Within HSE06, Cr on Si's site in 4H-SiC in P63mc (4H polytype, charge 0, spin 1, on the quasi-cubic site of Si, about C3v symmetry, nucleus: C with 3 Si at 1.87 to 1.88 Å and 1 Cr at 1.94 Å, 1.94 Å from the atom with the most spin, mean of 3 alike) is found to have an isotropic ¹³C hyperfine coupling constant of -22.2 MHz, a dipolar ¹³C hyperfine coupling constant T (A∥ = a_iso + 2T) of -1.66 MHz, a net unpaired spin inside the atomic Voronoi polyhedron of -0.070 electrons, a s-projected spin magnetization within the atom's PAW sphere of -0.008 electrons and an atomic p spin population ρ_p (PAW sphere) of -0.053 electrons.